DFT results

| Formula | System | Method | Remark | Internuclear distance of the nitrogen-hydrogen bond [Å] | Internuclear distance of the nitrogen-silicon bond [Å] | N–Mo bond length to the adsorbate [Å] | Length of the hydrogen bond donated to nitrogen, measured between H and the acceptor [Å] |
|---|---|---|---|---|---|---|---|
| (0001) face of beta-Si3N4 bearing 6.0 NH2 and 6.0 NH species per square nanometre | surface N atom (bonded to 2 H and Si, and to Mo of the adsorbate; donating an H bond to N; level with the adsorbate-free surface's top heavy atom) beside the adsorbed product of the step Mo(CO)6 → Mo(CO)5* + CO, at a coverage of 0.67/nm² | r²SCAN+rVV10 | the product may have lower forms | 1.02 | 1.77 | 2.35 | 2.01 |